hybrid DFT (HSE06) gives S on Si's site next to a vacancy of Si in diamond cubic Si in Fd-3m (charge -1, spin 1/2, about Cs symmetry, nucleus: Si with 4 Si at 2.36 Å, 4.09 Å from the atom with the most spin, mean of 2 alike) (remark: sensitive to the k-mesh; the isotropic part lacks core polarization) a principal ²⁹Si hyperfine value (smallest in size) of -14.3 MHz, a principal ²⁹Si hyperfine value (middle in size) of -14.6 MHz and a principal ²⁹Si hyperfine value (largest in size) of -20.3 MHz.